Simulation summary

trigonal MnPtGeO6 (P-31c), at 300 kelvin by r2SCAN+U => frequency below which phonons contribute 50% of κL 91 1/cm, frequency below which phonons contribute 90% of κL 233 1/cm
MgAl2TeS6 (C2/c), at 300 K by r2SCAN => frequency below which phonons contribute 50% of κL 42 1/cm, frequency below which phonons contribute 90% of κL 161 1/cm